DFT results

Compound, Case, Method, Remark, Shortest bond length C-C [Å], Longest bond length C-C [Å], Bond length C-Si (to the surface) [Å], Height above the adsorbate-free surface's top heavy atom [Å]
TMS-silylated amorphous SiO2 with 2.1 O-SiMe3 and 2.1 OH per nm², "C atom (in C6H10; bonded to 2 C, and to Si of the surface) of reacted 3-hexyne (turned into C7H13 (with CH3 from the slab, on Si)), surface coverage 0.69 nm⁻²", r2SCAN+rVV10, "one small patch, and a learned potential made the glass; the surface is metastable, as it has a lower form; other products may be lower", 1.35, 1.52, 1.88, -0.1